PET-OMAD-S (machine-learned potential) gives GaInBN3 (space group P3m1) a ΔE_f of -0.17 eV atom⁻¹.
DFT (PBEsol) gives ordered Cd0.25Zn0.75S (space group P-43m, #215) a ΔE_f of -0.75 eV atom⁻¹.
PET-MAD-S 1.6+D3(BJ) (machine-learned potential) predicts that ordered GaSe0.5S0.5 (space group R3m, #160) has a ΔE_f of -0.76 eV atom⁻¹.
rev-vdW-DF2 predicts that SnPTe3 (space group C2/m) has a ΔE_f of 0.01 eV atom⁻¹.
AM05 gives TiGe (space group P63/mmc) a ΔE_f of -0.45 eV atom⁻¹.
PBE+D3(BJ) gives AlGa2As3 (space group C2221, #20) a ΔE_f of -0.35 eV atom⁻¹.
DFT (PBE) gives BN (space group P-6m2) (remark: doubtful: it includes the strain energy of another functional's geometry) a ΔE_f of -1.27 eV atom⁻¹. In experiments on BN (phase not stated), the formation enthalpy is -60.7 kcal/mol, or -1.32 eV/atom (powder, 298 K, combustion calorimetry).
r2SCAN meta-GGA gives Ir2CoRuSi8 (space group P2/m, #10) (remark: doubtful: it includes the strain energy of another functional's geometry) a ΔE_f of -0.41 eV atom⁻¹.
r2SCAN meta-GGA predicts that ordered Ga2Se0.5Te2.5 (space group Cm, #8) (remark: doubtful: it includes the strain energy of another functional's geometry) has a ΔE_f of -0.19 eV atom⁻¹.
revTPSS gives Sn2Cu3Ni3 (space group R3m, #160) (remark: doubtful: it includes the strain energy of another functional's geometry) a ΔE_f of -0.11 eV atom⁻¹.
RPBE gives Ni4PdPt (space group R-3m, #166) (remark: doubtful: it includes the strain energy of another functional's geometry) a ΔE_f of 0.30 eV atom⁻¹.
DFT-LDA gives Ta5Zr2TiSi4 (space group Cmm2, #35) (remark: doubtful: it includes the strain energy of another functional's geometry) a ΔE_f of -0.65 eV atom⁻¹.